Relaxed structures from a DFT study of CHC(CH)N adsorbed on Co/Si-terminated CoSi2(110)

They can include metastable forms and reference structures, such as a clean host or a free molecule. Learned potentials proposed many of the starting structures, and made any amorphous part.

A slab (C3Co30H2NSi60), relaxed in rev-vdW-DF2 with the first 54 atoms held:
96
Lattice="11.3475 0 0 -3.7825 10.6985 0 0 0 22.5" pbc="T T F"
Co 0 0 6
Si 6.935 0.446 6
Si 9.456 1.337 6
Co 5.043 1.783 6
Si 0.63 2.229 6
Si 3.152 3.12 6
Co -1.261 3.566 6
Si 5.674 4.012 6
Si 8.195 4.904 6
Co 3.783 5.349 6
Si -0.63 5.795 6
Si 1.891 6.687 6
Co -2.522 7.132 6
Si 4.413 7.578 6
Si 6.935 8.47 6
Co 2.522 8.915 6
Si -1.891 9.361 6
Si 0.63 10.253 6
Si 1.261 0.446 7.891
Co 8.195 0.892 7.891
Si 3.783 1.337 7.891
Si 6.304 2.229 7.891
Co 1.891 2.675 7.891
Si 8.826 3.12 7.891
Si 0 4.012 7.891
Co 6.935 4.458 7.891
Si 2.522 4.904 7.891
Si 5.043 5.795 7.891
Co 0.63 6.241 7.891
Si 7.565 6.687 7.891
Si -1.261 7.578 7.891
Co 5.674 8.024 7.891
Si 1.261 8.47 7.891
Si 3.782 9.361 7.891
Co -0.63 9.807 7.891
Si 6.304 10.253 7.891
Co 0 0 9.783
Si 6.935 0.446 9.783
Si 9.456 1.337 9.783
Co 5.043 1.783 9.783
Si 0.63 2.229 9.783
Si 3.152 3.12 9.783
Co -1.261 3.566 9.783
Si 5.674 4.012 9.783
Si 8.195 4.904 9.783
Co 3.783 5.349 9.783
Si -0.63 5.795 9.783
Si 1.891 6.687 9.783
Co -2.522 7.132 9.783
Si 4.413 7.578 9.783
Si 6.935 8.47 9.783
Co 2.522 8.915 9.783
Si -1.891 9.361 9.783
Si 0.63 10.253 9.783
Co 1.869 2.694 11.605
Co 6.943 4.444 11.644
Co 0.67 6.272 11.629
Co -0.66 9.822 11.635
Si 1.241 0.464 11.697
Co 8.188 0.89 11.678
Si 3.759 1.355 11.678
Si 6.284 2.234 11.706
Si 8.843 3.123 11.707
Si 0.001 4.039 11.677
Si 2.533 4.912 11.692
Si 5.054 5.765 11.657
Si 7.592 6.66 11.671
Si -1.238 7.584 11.668
Co 5.695 8.022 11.749
Si 1.258 8.513 11.695
Si 3.772 9.371 11.672
Si 6.312 10.266 11.722
Co 4.951 1.841 13.544
Si 3.06 3.135 13.537
Co -1.213 3.623 13.548
Si 5.668 4.03 13.524
Si 8.216 4.902 13.519
Si -0.545 5.822 13.538
Si 1.915 6.718 13.547
Co -2.446 7.101 13.516
Si 0.591 10.275 13.538
Co -0.005 0.051 13.6
Si 6.833 0.568 13.588
Si 9.466 1.418 13.572
Si 0.655 2.244 13.55
Co 3.777 5.34 13.552
Si 4.435 7.486 13.562
Si 7.043 8.383 13.62
Co 2.495 9.007 13.577
Si -1.883 9.358 13.557
N 4.132 8.918 14.575
C 8.276 0.587 14.864
C 6.44 9.592 14.897
C 4.989 9.87 14.891
H 8.173 1.094 15.834
H 6.983 9.756 15.839

A slab (C3Co30H2NSi60), relaxed in rev-vdW-DF2 with the first 54 atoms held:
96
Lattice="11.3475 0 0 -3.7825 10.6985 0 0 0 22.5" pbc="T T F"
Co 0 0 6
Si 6.935 0.446 6
Si 9.456 1.337 6
Co 5.043 1.783 6
Si 0.63 2.229 6
Si 3.152 3.12 6
Co -1.261 3.566 6
Si 5.674 4.012 6
Si 8.195 4.904 6
Co 3.783 5.349 6
Si -0.63 5.795 6
Si 1.891 6.687 6
Co -2.522 7.132 6
Si 4.413 7.578 6
Si 6.935 8.47 6
Co 2.522 8.915 6
Si -1.891 9.361 6
Si 0.63 10.253 6
Si 1.261 0.446 7.891
Co 8.195 0.892 7.891
Si 3.783 1.337 7.891
Si 6.304 2.229 7.891
Co 1.891 2.675 7.891
Si 8.826 3.12 7.891
Si 0 4.012 7.891
Co 6.935 4.458 7.891
Si 2.522 4.904 7.891
Si 5.043 5.795 7.891
Co 0.63 6.241 7.891
Si 7.565 6.687 7.891
Si -1.261 7.578 7.891
Co 5.674 8.024 7.891
Si 1.261 8.47 7.891
Si 3.782 9.361 7.891
Co -0.63 9.807 7.891
Si 6.304 10.253 7.891
Co 0 0 9.783
Si 6.935 0.446 9.783
Si 9.456 1.337 9.783
Co 5.043 1.783 9.783
Si 0.63 2.229 9.783
Si 3.152 3.12 9.783
Co -1.261 3.566 9.783
Si 5.674 4.012 9.783
Si 8.195 4.904 9.783
Co 3.783 5.349 9.783
Si -0.63 5.795 9.783
Si 1.891 6.687 9.783
Co -2.522 7.132 9.783
Si 4.413 7.578 9.783
Si 6.935 8.47 9.783
Co 2.522 8.915 9.783
Si -1.891 9.361 9.783
Si 0.63 10.253 9.783
Co 1.919 2.684 11.626
Co 0.597 6.238 11.617
Co -0.629 9.816 11.594
Si 1.267 0.453 11.679
Co 8.195 0.884 11.655
Si 3.786 1.335 11.678
Si 6.308 2.219 11.669
Si 8.828 3.104 11.666
Si 0.013 4.009 11.672
Si 2.507 4.922 11.69
Si 4.996 5.798 11.718
Si 7.601 6.714 11.721
Si -1.269 7.593 11.699
Co 5.67 8.034 11.652
Si 1.251 8.464 11.685
Si 3.769 9.365 11.704
Si 6.314 10.264 11.701
Co 6.928 4.482 11.775
Si 6.9 0.424 13.519
Si 9.499 1.341 13.517
Co 5.019 1.75 13.521
Si 0.677 2.246 13.529
Co -1.22 3.553 13.507
Si 4.305 7.569 13.504
Si 7.022 8.529 13.508
Si 0.581 10.234 13.539
Co 0.048 0.028 13.552
Si 3.136 3.114 13.568
Si 5.624 3.941 13.588
Si 8.281 4.878 13.595
Co 3.682 5.395 13.636
Si -0.611 5.801 13.578
Si 1.787 6.666 13.563
Co -2.479 7.23 13.641
Co 2.472 8.905 13.552
Si -1.808 9.412 13.555
N 5.836 7.554 14.513
C 5.272 5.24 14.889
C 7.729 6.109 14.891
C 6.261 6.352 14.879
H 4.983 4.846 15.875
H 8.203 6.001 15.879
